Computed values

Calculations on one impact of a neutral 6.8 eV Xe atom on clean (111) surface of platinum (incident at 45° from the normal, on a line that passes 1.37 Å from Pt at the top and 0.74 Å from Pt at the top, slab at 0 K) with r2SCAN molecular dynamics (remark: not checked against measurements; one trajectory, not a mean) yield a kinetic energy of the reflected Xe of 4.11 eV, a share of its energy that the reflected Xe keeps of 60.5 %, an exit angle of the reflected Xe (from the normal) of 62 degrees and a scattering angle of the reflected Xe (from its incident direction) of 74 degrees.